Computed values

Compound & Space group & Case & Functional & Remark & Result \\
\hline
RhFeAs₂ & Pmn2₁ & - & HSE06 hybrid DFT & - & density of states within about 0.4 eV of the Fermi level 0.211 states/eV per atom \\
RhSrGeSi₂ & I4mm & neutral Rh-site vacancy, 25 atoms/cell & DFT (PBEsol) & - & density of states within about 0.4 eV of the Fermi level 0.364 states/eV per atom \\
GaIr₂ & P2/m & neutral Ga-site vacancy, 24 atoms/cell & r2SCAN meta-GGA & - & density of states within about 0.4 eV of the Fermi level 0.676 states/eV per atom \\
NpSi₂ & C2/c & - & DFT (PBEsol) & - & density of states within about 0.4 eV of the Fermi level 1.819 states/eV per atom; largest spin moment on one atom 3.306 μB \\
Nb₇Ti & I4/mmm & - & r2SCAN+SOC & - & density of states within about 0.4 eV of the Fermi level 1.463 states/eV per atom \\
SnReMo₂S₈ & Imm2 & Fe atom occupying a Mo lattice site, on 1 of 4 sublattice sites & HSE06 hybrid DFT & - & density of states within about 0.4 eV of the Fermi level 0.111 states/eV per atom \\
GaCr₄ & I4/m & vanadium atom occupying a Cr lattice site, 8.33% V doping & r2SCAN+rVV10 & doubtful: the average over energy may be far from the value at the Fermi level itself, and can even change the other way & density of states within about 0.4 eV of the Fermi level 0.661 states/eV per atom \\
CuLaMg & P6̄2m & neutral La-site vacancy, 27 atoms/cell & DFT (PBEsol) & - & density of states within about 0.4 eV of the Fermi level 0.871 states/eV per atom \\
TiGa6 & P63/mmc & - & r2SCAN meta-GGA & - & density of states within about 0.4 eV of the Fermi level 0.347 states/eV per atom \\
GaAl5 & P-6m2 & In substituting for Ga, 1 in 4 & r2SCAN meta-GGA & - & density of states within about 0.4 eV of the Fermi level 0.354 states/eV per atom \\
PaP2 & P4/nmm & - & r2SCAN+SOC & - & density of states within about 0.4 eV of the Fermi level 0.688 states/eV per atom \\
Rh₂Ir₃ & I4/mmm & neutral Rh-site vacancy, 25 atoms/cell & optB88-vdW & - & density of states within about 0.4 eV of the Fermi level 1.131 states/eV per atom \\